r2SCAN run on Ga-Zn-O in the amorphous phase (Ga:Zn at. ratio 1:5), Ga atom (bonded to 4 O; 3.74 Å from the defect) at an O vacancy with one H 2.4 Å away (charge -1; as H on metal; the missing O was bonded to 4 Zn; the metals nearest to the vacant site are Zn at 1.6 Å, Zn at 1.6 Å, Zn at 1.8 Å, Zn at 2.3 Å and Zn at 3.2 Å) (remark: such values missed their lab check; a learned potential made the glass; the structure isn't a minimum in HSE06; it may ionize in a larger cell; metals trap two of the electrons, and in HSE06 such forms are almost never as stable as charge +1) finished: quadrupole interaction constant C_Q of the ⁷¹Ga nucleus = 21.9 MHz, quadrupolar asymmetry parameter ηQ = 0.76
transition-state theory with Eckart tunneling on r2SCAN-D4//ωB97X-D3(BJ) run on gas-phase formation of Sn(SiCl3)Cl and HCl from SnCl2 and SiHCl3 by silylation (remark: not checked against measurements) finished: log₁₀[k∞(100 °C)/(cm³ molec⁻¹ s⁻¹)] = -30.6, log₁₀[k∞(200 °C)/(cm³ molec⁻¹ s⁻¹)] = -27.2, log₁₀[k∞(300 °C)/(cm³ molec⁻¹ s⁻¹)] = -24.9, log₁₀[k∞(400 °C)/(cm³ molec⁻¹ s⁻¹)] = -23.4